DFT results

Q: What does PBE+D3(BJ) give for a sheet of rhombohedral Sb2Se3 (R-3m) (2 layers)?
A: The electron affinity is 4.9 eV.
Measurements on Sb2Se3 (Pnma) find an electron affinity of 4.15 eV.

Q: What does DFT-PBE give for the (010) TaVO5 surface (#11) (9.3 Å thick film)?
A: The electron affinity is 5.2 eV.

Q: What does HSE06@PBE give for a (110) film of MgSiN2 (magnesium silicon nitride) (thickness: approx. 10 Å, indexing: ordered cell, substitution: Hg for outermost Mg)?
A: The electron affinity is 3.1 eV.

Q: What does DFT (LDA) give for the (110) fcc lanthanum trihydride surface (7.9 Å thick film)?
A: The electron affinity is 2.2 eV.

Q: What does PBE+D3(BJ) give for the (010) surface of Ga2AlP3 (Imm2) (5.8 Å film)?
A: The electron affinity is 5.1 eV.

Q: What does DFT-PBEsol give for the (001) surface of HfO2 (Pbca) (10.2 Å film)?
A: The electron affinity is 3.6 eV.
In experiments on HfO2 (phase not stated), the electron affinity is 2.7 eV.

Task: estimate the DFT-PBE result for the (010) MgCdZn4O6 surface (#8) (5.0 Å thick film).
Answer: electron affinity 4.6 eV

Task: estimate the DFT-PBEsol result for the (100) Sr2HfTiO6 surface (#87) (5.6 Å thick film).
Answer: electron affinity 1.8 eV

Q: What does vdW-DF-C09 give for a sheet of LiSbSe2 (in-plane strain εxx = εyy = +1%)?
A: The electron affinity is 4.7 eV.

Task: estimate the HSEsol result for a sheet of GeSb2Se4 (#160) (1 layer thick) (remark: doubtful).
Answer: electron affinity 5.6 eV

Task: estimate the DFT-r2SCAN result for the (11-20) CaGeSi surface (#160) (9.8 Å thick film).
Answer: electron affinity 3.2 eV

Task: estimate the HSEsol result for a sheet of SnGe3N2Br2 (remark: doubtful).
Answer: electron affinity 4.4 eV

Task: estimate the DFT-PBE result for the (001) MoSBr surface (#216) (10.1 Å thick film).
Answer: electron affinity 4.3 eV

Task: estimate the DFT-PBEsol result for the (10-10) wurtzite mercury telluride surface (#186) (15.9 Å thick film).
Answer: electron affinity 4.6 eV
Experimentally, HgTe (F-43m) has an electron affinity of 5.5 eV.

Task: estimate the DFT-PBE result for the (100) Pb4SnSeTe4 surface (#44) (4.6 Å thick film).
Answer: electron affinity 3.6 eV

Q: What does DFT-PBEsol give for the (110) CsBrF surface (#139) (9.1 Å thick film)?
A: The electron affinity is 3.0 eV.

Q: What does revPBE give for a sheet of ordered InS0.5Se0.5 (remark: doubtful)?
A: The electron affinity is 4.7 eV.

Task: estimate the DFT-r2SCAN result for the (010) surface of SnPbSTe (Cm) (6.6 Å film).
Answer: electron affinity 4.0 eV

Task: estimate the PBE+D3 result for the (100) ordered In0.6Ga0.4P surface (#119) (4.1 Å thick film).
Answer: electron affinity 4.1 eV

Q: What does r2SCAN+D4 give for a sheet of Sb2S3 (R-3m) (1 layer)?
A: The electron affinity is 5.0 eV.

Q: What does HSE06@PBE give for the (100) ordered Cd0.5Zn0.5O surface (#31) (8.5 Å thick film)?
A: The electron affinity is 4.9 eV.

Q: What does HSE06@PBE give for the (11-20) InGaAl2N4 surface (#156) (4.8 Å thick film)?
A: The electron affinity is 3.9 eV.

Task: estimate the DFT-PBE result for the (110) surface of Li2GeO3 (lithium metagermanate) (#36) (9.5 Å thick film).
Answer: electron affinity 2.4 eV

Task: estimate the optB88-vdW result for the (110) chalcopyrite-type zinc tin antimonide surface (4.4 Å thick film).
Answer: electron affinity 4.3 eV